Computed values

[r2SCAN+rVV10] tetragonal ScPO4(100)/zircon-type HfSiO4(100): ideal work of separation = 2.36 J m-2, shortest interatomic distance across the interface = 2.08 Å, interface dipole potential = 0.00103 eV
[r2SCAN+rVV10] rhombohedral Ni3Se2(10-11)/rhombohedral CuAlO2(01-12) (remark: this method failed a lab check: work of separation): ideal work of separation = 0.637 J m-2
[r2SCAN+rVV10] P-4m2 CdZnTe2(112) [zincblende (110)] on I-42d AgAlSe2(101): ideal work of separation = 0.514 J m-2, shortest interatomic distance across the interface = 2.46 Å, interface dipole potential = -0.268 eV
[r2SCAN+rVV10] cubic BaSnO3(100)/zinc-blende ZnTe(110): ideal work of separation = 0.786 J m-2, shortest interatomic distance across the interface = 2.00 Å, interface dipole potential = -0.843 eV
[r2SCAN+rVV10] cubic LiI(100)/tetragonal Pb2ZrTiO6(110) [perovskite (100)]: ideal work of separation = 0.898 J m-2, shortest interatomic distance across the interface = 2.00 Å, interface dipole potential = 0.909 eV
[r2SCAN+rVV10] hexagonal Zr(0001)/α-Al(111): ideal work of separation = 3.22 J m-2, shortest interatomic distance across the interface = 2.71 Å, Φ(Zr) − Φ(Al) = 0.264 eV
[r2SCAN+rVV10] trigonal MgCl2(0001)/rhombohedral In6WO12(12-3-1), coincidence cell 2: ideal work of separation = 0.311 J m-2, shortest interatomic distance across the interface = 1.95 Å, interface dipole potential = 1.44 eV
[r2SCAN+rVV10] tetragonal BaTiO3(100)/orthorhombic PdP2O6(210): ideal work of separation = 0.759 J m-2, shortest interatomic distance across the interface = 2.74 Å, interface dipole potential = -3.68 eV
[r2SCAN+rVV10] Fm-3m SrF2(111) on F-43m BeTe(111)B, fit 2: ideal work of separation = 0.806 J m-2, shortest interatomic distance across the interface = 1.50 Å, interface dipole potential = -1.26 eV
[r2SCAN+rVV10] hexagonal Hf(0001)/cubic C(110), coincidence cell 4 (remark: this method failed a lab check: work of separation): ideal work of separation = 5.86 J m-2
[r2SCAN+rVV10] P63/mmc Ti(0001) on P-3m1 CaI2(0001), fit 2 (remark: this method failed a lab check: work of separation): ideal work of separation = 0.530 J m-2
[r2SCAN+rVV10] hexagonal WS2(0001)/trigonal Ge2Sb2Te5(0001): ideal work of separation = 0.275 J m-2, shortest interatomic distance across the interface = 3.54 Å, interface dipole potential = 0.0727 eV
[r2SCAN+rVV10] tetragonal GeO2(100)/orthorhombic As2SO6(001): ideal work of separation = 0.304 J m-2, shortest interatomic distance across the interface = 2.68 Å, interface dipole potential = 0.378 eV
[r2SCAN+rVV10] Fm-3m Pt(110) on Pnma NdGaO3(001) (remark: this method failed a lab check: work of separation): ideal work of separation = 2.03 J m-2
[r2SCAN+rVV10] β-PbF2(111)/rhombohedral KSmS2(0001): ideal work of separation = 0.347 J m-2, shortest interatomic distance across the interface = 2.68 Å, interface dipole potential = 1.75 eV
[r2SCAN+rVV10] tetragonal Zr3Te(110)/α-B6O(01-12) (remark: this method failed a lab check: work of separation): ideal work of separation = 4.18 J m-2
[r2SCAN+rVV10] Fm-3m BaF2(110) on I-42d AgAlTe2(110): ideal work of separation = 0.807 J m-2, shortest interatomic distance across the interface = 1.72 Å, interface dipole potential = -1.81 eV
[r2SCAN+rVV10] ZrSiO4(100)–Pt3Sn(111) interface (remark: this method failed a lab check: a work of adhesion's change between two substrates): ideal work of separation = 0.790 J m-2, metal–substrate work of adhesion Wa (not exceeding 2σ_metal) = 0.788 J m-2, equilibrium contact angle = 123 deg
[r2SCAN+rVV10] R-3m CdCl2(0001) on P-6m2 InSe(0001): ideal work of separation = 0.228 J m-2, shortest interatomic distance across the interface = 3.81 Å, interface dipole potential = 0.00543 eV
[r2SCAN+rVV10] cubic KCl(100)/stannite Cu2CdGeTe4(001): ideal work of separation = 0.287 J m-2, shortest interatomic distance across the interface = 2.41 Å, interface dipole potential = -0.997 eV
[r2SCAN+rVV10] cubic BaNbO3(100)/cubic Ar(100) (remark: this method failed a lab check: work of separation): ideal work of separation = 0.180 J m-2
[r2SCAN+rVV10] P42/mnm IrO2(101) on C2/m Al2O3(100) (remark: this method failed a lab check: work of separation): ideal work of separation = 1.34 J m-2
[r2SCAN+rVV10] fluorite-type HgF2(110)/β-ZrMo2O8(001): ideal work of separation = 0.901 J m-2, shortest interatomic distance across the interface = 2.05 Å, interface dipole potential = -1.44 eV
[r2SCAN+rVV10] hcp Er(0001)/TiSi2(001) (Fddd): ideal work of separation = 3.11 J m-2, shortest interatomic distance across the interface = 2.69 Å, Φ(Er) − Φ(TiSi2) = -0.272 eV
[r2SCAN+rVV10] tetragonal HfSiS(001)/cubic BaS(100) (remark: this method failed a lab check: work of separation): ideal work of separation = 0.358 J m-2
[r2SCAN+rVV10] rutile RuO2(101)/cubic SrMg(110), coincidence cell 2: ideal work of separation = 3.27 J m-2, shortest interatomic distance across the interface = 1.93 Å, Φ(RuO2) − Φ(SrMg) = 2.35 eV
[r2SCAN+rVV10] hexagonal Sr(10-11)/cubic NaCl(100) (remark: this method failed a lab check: work of separation): ideal work of separation = 0.255 J m-2
[r2SCAN+rVV10] Fm-3m Pt(111) on P63/mmc Ta2GaC(0001): ideal work of separation = 6.21 J m-2, shortest interatomic distance across the interface = 2.52 Å, Φ(Pt) − Φ(Ta2GaC) = 0.791 eV
[r2SCAN+rVV10] LiTaO3(10−10)–Ag(001) interface (remark: this method failed a lab check: a work of adhesion's change between two substrates): ideal work of separation = 0.670 J m-2, metal–substrate work of adhesion Wa (not exceeding 2σ_metal) = 0.668 J m-2, equilibrium contact angle = 119 deg
[r2SCAN+rVV10] cubic TaC(100)/cubic TiC(100): ideal work of separation = 4.38 J m-2, shortest interatomic distance across the interface = 2.16 Å, Φ(TaC) − Φ(TiC) = -0.890 eV
[r2SCAN+rVV10] Im-3m Ta(111) on R-3c Al2O3(0001) (remark: this method failed a lab check: work of separation): ideal work of separation = 3.49 J m-2
[r2SCAN+rVV10] cubic Ir(100)/orthorhombic MoO3(100) (remark: this method failed a lab check: work of separation): ideal work of separation = 1.26 J m-2